Calculated properties

compound	functional	remark	result
cubic GaP(110)/orthorhombic Pb₃O₄(100) stack	r2SCAN+rVV10	-	W_sep 1.56 J m-2; closest atomic contact across the interface 1.57 Å; interfacial dipole energy -0.11 eV
cubic CeO₂(111)/trigonal Nd₂O₂Se(0001) stack	r2SCAN+rVV10	-	W_sep 2.45 J m-2; closest atomic contact across the interface 2.31 Å; interfacial dipole energy 0.57 eV
α-Ti₃SiC₂(0001)/β-WP₂(010) stack	r2SCAN+rVV10	-	W_sep 3.58 J m-2; closest atomic contact across the interface 2.29 Å; work function of Ti₃SiC₂ minus that of WP₂ -0.20 eV
tetragonal RbN₃(001)/orthorhombic BaTiO₃(100) stack	r2SCAN+rVV10	-	W_sep 0.65 J m-2; closest atomic contact across the interface 2.27 Å; interfacial dipole energy -0.18 eV
Cu(001) deposited on W₂B(101)	r2SCAN+rVV10	-	W_sep 3.95 J m-2; work of adhesion Wad (at most 2γ_metal) 3.95 J m-2; wetting angle 17 °; film–substrate separation 1.70 Å
rhombohedral SnSb₂Te₄(0001)/rhombohedral NiTiO₃(0001) stack	r2SCAN+rVV10	-	W_sep 0.47 J m-2; closest atomic contact across the interface 2.93 Å; interfacial dipole energy -0.42 eV
tetragonal Cu₂CdGeSe₄(001)/tetragonal SnO(001) stack	r2SCAN+rVV10	-	W_sep 0.32 J m-2; closest atomic contact across the interface 2.61 Å; interfacial dipole energy 0.78 eV
fcc Cu(100)/tetragonal AgIn₅Se₈(001) stack	r2SCAN+rVV10	this method failed a lab check: work of separation	W_sep 1.22 J m-2
Fm-3m CoSi2(111) on P4/nmm SnO(001)	r2SCAN+rVV10	this method failed a lab check: work of separation	W_sep 0.82 J m-2
TiSi₂(111) (Fddd)/hexagonal LaBr₃(101̄0) stack	r2SCAN+rVV10	this method failed a lab check: work of separation	W_sep 0.21 J m-2
trigonal BaZnO₂(101̄0)/orthorhombic SrGd₂O₄(100) stack	r2SCAN+rVV10	-	W_sep 1.49 J m-2; closest atomic contact across the interface 1.93 Å; interfacial dipole energy 1.74 eV
P42/mnm SnO2(110) on Fdd2 TiP2S6(110)	r2SCAN+rVV10	-	W_sep 0.66 J m-2; closest atomic contact across the interface 1.59 Å; interfacial dipole energy 0.33 eV